Computed values

[rev-vdW-DF2] Rh(CH₂CHCH₂)₃ on Rh(111) with 7.6 preadsorbed CO per nm², supercell area of 1.57 nm² (remark: an adsorbed state may be short-lived): shortest bond from adsorbate C to surface Rh = 2.17 Å, longest Rh-C bond length within the adsorbate = 2.48 Å, longest C-C bond length within the adsorbate = 1.44 Å